First-principles data

Within rev-vdW-DF2, the band of the Si-O stretch of OH bonded to Si (mixed with the motion of the slab's own bonds; the higher in wavenumber of 2 such; one mode per cell) at the reacting site after the step O-HfI3* + H2S → O-HfI2(SH)* + HI (earlier: HfI4 binds at O-H and loses I as HI) on α-cristobalite SiO₂(101) surface with 4.9 single silanol groups per nm² (1.6 nm² cell) (remark: such values missed their lab check in r2SCAN+rVV10; the product may have lower forms) is found to have a harmonic frequency of 957 1/cm.